Calculated properties

According to DFT (LDA), the (010) surface of Cs2AgVS4 (Fddd) (7.0 Å film) has an ionization energy of 4.40 eV.

According to HISS, the (001) surface of YScInN3 (P4/nmm) (13.9 Å film) has an ionization energy of 4.05 eV.

At the r2SCAN+D3(BJ) level, the (010) face of Br1 Cl2 Li1 Mg1 (P2_1/m, No. 11) (11.3 Å thick layer) shows an ionization energy of 7.39 eV.

According to DFT (r2SCAN), the (010) face of O2 S2 Sn1 Sr2 (C2/m, No. 12) (5.7 Å thick layer) has an ionization energy of 3.96 eV.

According to DFT (r2SCAN), the (010) face of As1 Cs1 Pb1 (R3m, No. 160) (6.5 Å thick layer) has an ionization energy of 3.12 eV.

According to hybrid DFT (HSE06), the (11-20) face of Cd4 S4 Se1 Zn1 (R3m, No. 160) (6.1 Å thick layer) has an ionization energy of 6.42 eV.

At the HSEsol level, the (11-20) face of Cr1 Rb1 Se2 (P-3m1, No. 164) (5.7 Å thick layer) (remark: doubtful: the run may have ended in a false, metastable or unconverged electronic or spin state) shows an ionization energy of 4.00 eV.

At the DFT (r2SCAN) level, the (010) face of As1 N1 Sr2 Zn1 (P2_1/m, No. 11) (4.0 Å thick layer) shows an ionization energy of 3.10 eV.